DFT results

At the AM05 level, rutile-type SiO₂ (remark: doubtful: it includes the strain energy of another functional's geometry) shows a relative energy E_rel (reference: P6222 structure) of 100.6 meV atom⁻¹.